Simulation summary

crystal; space group; theory; result
Ag₃AsSe₄; Pmn2₁; r²SCAN+rVV10 shifted to the HSE06 gap; "computed onset–gap separation (E_onset − E_gap) 0.12 eV; direct optical absorption onset E_onset at 10 μm⁻¹ 1.89 eV; direct absorption coefficient at 589 nm 21 per μm; maximum theoretical PV efficiency for a 0.5-micrometer-thick absorber (direct absorption only) 26.5 %"
AlTe; P6̄m2; r²SCAN+rVV10 shifted to the HSE06 gap; "long-wavelength index of refraction 2.75; high-frequency dielectric constant 7.55; refractive index n (λ = 589 nm) 3.05; Δn (long-wavelength limit) 0.169; birefringence Δn at 589 nm 0.185; direct optical absorption onset E_onset at 1 μm⁻¹ 2.73 eV"
N₄NpTm₂; Pbam; r2SCAN; "electron density-of-states effective mass 2.9 m₀; Nc at 300 K 1.2e+20 per cm³; separation between the lowest conduction band and the next one of the same spin 0.00 eV; effective mass of holes 6.1 m₀; hole DOS effective mass 7.5 m₀; hole effective density of states (Nv) at 300 K 5.2e+20 per cm³"
La8Pd5Au; I-4; r2SCAN; "PDOS(EF) of lanthanum 5d orbitals per eV per atom of La 1.27; PDOS(EF) of lanthanum 4f orbitals per eV per atom of La 0.16; PDOS(EF) of palladium 4d orbitals per eV per atom of Pd 0.13; PDOS(EF) of gold 5d orbitals per eV per atom of Au 0.074"
Ba2TiO3F; P4/nmm; r²SCAN+U; "nearest-neighbour Ti–O distance 1.99 angstrom; nearest-neighbour Ti–F distance 2.53 angstrom; nearest-neighbour Ba–O distance 2.65 angstrom"
GaMnNi₃; C2/c; r2SCAN; atomic volume 11.6 Å³ per atom
C₁₀H₁₇BN₄O₅; P2₁; r²SCAN+rVV10; atomic volume 8.5 Å³ per atom
C₁₄H₁₄N₈S₄; P2₁/c; r²SCAN+rVV10; "effective hole mass parallel to b 25 m₀; mh* at 31° from [101] 41 m₀"
Bi₆Ca₅Sr; P2/m; r²SCAN+rVV10; "spectral width of the hyperbolic regime 1.03 eV; mean imaginary part of the interband dielectric function from 800 to 2500 nm 23"
LaN₂Nb; Pnma; r2SCAN; "modulus of the niobium nuclear quadrupole coupling e²Qq/h 36.4 MHz; highest nuclear quadrupole resonance frequency of niobium 5.95 MHz"
Rb3Mn2Cl8; C2/m; HSE06; max. abs. magnetic moment per Mn atom (within atomic spheres) 4.05 μB
GeLa₂Rh; P2₁/m; r2SCAN; C46 3.1 GPa